{"formula": "zincblende Al0.75Sc0.25N with 4.17% of the anion sites occupied by As", "case": "fully relaxed, single Al36Sc12N46As2 SQS", "xc": "DFT-LDA", "remark": "not checked against measurements", "relative energy with respect to the wurtzite phase [meV per formula unit]": 104.9}
{"formula": "beryllium and titanium co-doped GaN, hexagonal BN-like polymorph with planarity enforced, 12.5% and 12.5% of cation sites respectively", "case": "fully relaxed, single Ga36Be6Ti6N48 SQS", "xc": "HSE06 on r2SCAN+rVV10 geometries", "remark": "not checked against measurements", "relative energy with respect to the wurtzite phase [meV per formula unit]": 338.6}
{"formula": "layered hexagonal (held flat) GaN with Ca on 8.33% of the cation sites and Sn on 8.33% of the cation sites", "case": "stress-free, one quasi-random Ga40Ca4Sn4N48 cell", "xc": "DFT-LDA", "remark": "not checked against measurements", "relative energy with respect to the wurtzite phase [meV per formula unit]": 378.9}
{"formula": "Y-substituted AlN in the zinc blende structure, with an Y cation site fraction of 16.7%", "case": "fully relaxed, single Al40Y8N48 SQS", "xc": "DFT-LDA", "remark": "not checked against measurements", "relative energy with respect to the wurtzite phase [meV per formula unit]": 128.7}
{"formula": "zinc blende AlN with Ga on 4.17% of the cation sites and Lu on 4.17% of the cation sites", "case": "stress-free, one quasi-random Al44Ga2Lu2N48 cell", "xc": "HSE06 on r2SCAN+rVV10 geometries", "remark": "not checked against measurements", "relative energy with respect to the wurtzite phase [meV per formula unit]": 55.4}
{"formula": "sphalerite-structure GaN:(Sr,Ge) with 16.7 at.% Sr and 16.7 at.% Ge relative to all cations", "case": "fully relaxed, single Ga32Sr8Ge8N48 SQS", "xc": "HSE06 on r2SCAN+rVV10 geometries", "remark": "not checked against measurements", "relative energy with respect to the wurtzite phase [meV per formula unit]": 46.3}
{"formula": "B1-phase AlN with Y occupying 25% of cation sites", "case": "fully relaxed, single Al36Y12N48 SQS", "xc": "DFT (PBEsol)", "remark": "the same calculation in r2SCAN+rVV10 missed its lab check", "relative energy with respect to the wurtzite phase [meV per formula unit]": 166.2}
{"formula": "Zn-substituted BeO in the zinc blende structure, with a Zn cation site fraction of 4.17%", "case": "fully relaxed, single Be46Zn2O48 SQS", "xc": "HSE06 on r2SCAN+rVV10 geometries", "remark": "not checked against measurements", "relative energy with respect to the wurtzite phase [meV per formula unit]": 15.2}
{"formula": "Fe-substituted GaN in the zinc blende structure, with a Fe cation site fraction of 4.17%", "case": "fully relaxed, single Ga46Fe2N48 SQS", "xc": "DFT-LDA", "remark": "not checked against measurements", "relative energy with respect to the wurtzite phase [meV per formula unit]": 9.6}
{"formula": "zincblende Al0.67Sc0.33N with 4.17% of the anion sites occupied by As", "case": "fully relaxed, single Al32Sc16N46As2 SQS", "xc": "DFT (PBEsol)", "remark": "not checked against measurements", "relative energy with respect to the wurtzite phase [meV per formula unit]": 99.1}
{"formula": "sphalerite-structure ZnO:(Li,Al) with 25 at.% Li and 25 at.% Al relative to all cations", "case": "fully relaxed, single Zn24Li12Al12O48 SQS", "xc": "r2SCAN+rVV10", "remark": "not checked against measurements", "relative energy with respect to the wurtzite phase [meV per formula unit]": 11.1}
{"formula": "sphalerite-structure GaN:(Li,P) with 8.33 at.% Li and 8.33 at.% P relative to all cations", "case": "fully relaxed, single Ga40Li4P4N48 SQS", "xc": "r2SCAN+rVV10", "remark": "not checked against measurements", "relative energy with respect to the wurtzite phase [meV per formula unit]": -62.1}